{"compound": "GeInO7ScSi", "space_group": "No. 1", "method": "DFT-PBEsol", "remark": "doubtful: the cell and its end members may not have kept one structure", "E_mix (ref. ScInSi2O7 and ScInGe2O7, both C2) [meV atom⁻¹]": 4.738}